crystal	case	functional	remark	result
CHCCCH(a) → CHCCC(a) + H(a) on the Mo(321) facet	-	harmonic transition-state theory on RPBE//rev-vdW-DF2	-	log10 of the rate constant of the forward reaction in s⁻¹ at 200 °C 5.2; log10 of the rate constant of the forward reaction in s⁻¹ at 300 °C 6.6; log10 of the rate constant of the forward reaction in s⁻¹ at 400 °C 7.6; base-10 logarithm of the per-site reverse rate constant in s⁻¹ at 300 °C and unit coverages 4.1; log10 of the reactive uptake coefficient per gas-surface collision at T = 300 °C 0.0
reaction RuO(tmm)* → RuO* + tmm* on Ru(10-15)	tmm: trimethylenemethane	harmonic transition-state theory on rev-vdW-DF2	this method missed its lab check on barriers	log10 of the rate constant of the forward reaction in s⁻¹ at 200 °C 6.5; log10 of the rate constant of the forward reaction in s⁻¹ at 300 °C 7.6; log10 of the rate constant of the forward reaction in s⁻¹ at 400 °C 8.5; base-10 logarithm of the per-site reverse rate constant in s⁻¹ at 300 °C and unit coverages 7.3